{"compound": "Al", "space_group": "Fm-3m", "system": "vacancy-mediated jump of one Cu solute atom into an adjacent vacant Al site, jump vector (0, 0.5, 0.5) in fractional coordinates, jump length 2.83 Å", "method": "DFT-PBEsol", "remark": "not checked against measurements", "migration energy Em [eV]": 0.55}